Simulation summary

Within TM, Rb2TlCl5 in I4mm is found to have a strong-absorption edge at α = 10 × 10⁴ cm⁻¹ of 2.931 eV, a R at 589 nm of 10.89 %, a refractive index at 589 nm of 1.985, an extinction coefficient at 589 nm of 0.001, a refractive index at 193 nm of 1.974 and an extinction coefficient at 193 nm of 0.175.
LuAlB2O6 in R-3, No. 148 (+0.8% equibiaxial strain in (0001)) was studied in r2SCAN meta-GGA, where its strong-absorption edge at α = 10 × 10⁴ cm⁻¹ equals 6.945 eV, its R at 589 nm equals 8.184 %, its refractive index at 589 nm equals 1.801, its extinction coefficient at 589 nm equals 0.000, its refractive index at 193 nm equals 2.179 and its extinction coefficient at 193 nm equals 0.009.
NaGaTe2 in P-4m2 (+1% biaxial strain in the (001) plane, other dimensions held) was studied in r2SCAN meta-GGA, where its strong-absorption edge at α = 10 × 10⁴ cm⁻¹ equals 2.633 eV, its R at 589 nm equals 23.14 %, its refractive index at 589 nm equals 2.845, its extinction coefficient at 589 nm equals 0.146, its refractive index at 193 nm equals 1.757 and its extinction coefficient at 193 nm equals 2.119.
Cd2BiSbO6 in R-3, No. 148 was studied in evGW@r2SCAN, where its strong-absorption edge at α = 10 × 10⁴ cm⁻¹ equals 4.272 eV, its R at 589 nm equals 13.26 %, its refractive index at 589 nm equals 2.146, its extinction coefficient at 589 nm equals 0.000, its refractive index at 193 nm equals 2.151 and its extinction coefficient at 193 nm equals 0.927.
Within PBEsol0, Bi2Se3 in P21/m, No. 11 is found to have a strong-absorption edge at α = 10 × 10⁴ cm⁻¹ of 2.459 eV, a R at 589 nm of 37.66 %, a refractive index at 589 nm of 4.178, an extinction coefficient at 589 nm of 0.005, a refractive index at 193 nm of 0.668 and an extinction coefficient at 193 nm of 1.824.
Within SCAN0, PbHfSe3 in Amm2, No. 38 is found to have a strong-absorption edge at α = 10 × 10⁴ cm⁻¹ of 3.075 eV, a R at 589 nm of 27.62 %, a refractive index at 589 nm of 3.215, an extinction coefficient at 589 nm of 0.000, a refractive index at 193 nm of 1.928 and an extinction coefficient at 193 nm of 2.237.
Within DD-r2SCANH, SiH4 in C2/c, No. 15 is found to have a strong-absorption edge at α = 10 × 10⁴ cm⁻¹ of 10.53 eV, a R at 589 nm of 3.793 %, a refractive index at 589 nm of 1.484, an extinction coefficient at 589 nm of 0.000, a refractive index at 193 nm of 1.601 and an extinction coefficient at 193 nm of 0.000.
Within HSE06 hybrid DFT, AgSbF4 in P4/mmm is found to have a strong-absorption edge at α = 10 × 10⁴ cm⁻¹ of 5.430 eV, a R at 589 nm of 7.350 %, a refractive index at 589 nm of 1.744, an extinction coefficient at 589 nm of 0.000, a refractive index at 193 nm of 1.925 and an extinction coefficient at 193 nm of 0.860.